DFT results

NaLi3S6 in Cm, #8 | PBE (remark: doubtful: it includes the strain energy of another functional's geometry) | energy relative to the composition-weighted average of Na2S3 and Li2S3 in their Cmc21 forms: 2.759 meV per atom
Na3LiS6 in Cm, #8 | PBEsol (remark: doubtful: the cell and its end members may not have kept one structure) | energy relative to the composition-weighted average of Na2S3 and Li2S3 in their Cmc21 forms: 11.35 meV per atom